Crystal & Symmetry & Theory & Bulk modulus B$_0$ [GPa] \\
\hline
LaGaAl$_3$ & I4mm, no. 107 & PET-MAD-S 1.6 (machine-learned potential) & 78 \\
SnSi4O9 & C2 & MACE-MPA-0 (machine-learned potential) & 110 \\